DFT results

compound & symmetry & system & method & DOS near E_F (about ±0.4 eV) [states/eV per atom] \\
\hline
Sr7Pd2Ag2 & Imm2 & neutral Ag vacancy (7-fold site), 33-atom cell & r2SCAN+SOC & 0.607 \\